Calculated properties

With r²SCAN, we obtain for La3Pd2Cu9 (Immm) a shear modulus of elasticity of 35 GPa and an E of 94 GPa.
Calculations on tetragonal Hf$_8$C$_3$N$_5$ (I4/mmm) with r²SCAN yield a shear modulus of elasticity of 196 GPa and an E of 474 GPa.
Calculations on rhombohedral Mn$_3$PtO$_8$ (R$\bar{3}$m) with r2SCAN+U+rVV10 yield a shear modulus of elasticity of 51 GPa and an E of 125 GPa.
With r²SCAN, we obtain for triclinic Fe$_3$Zn$_2$ (P$\bar{1}$) a shear modulus of elasticity of 58 GPa and an E of 152 GPa.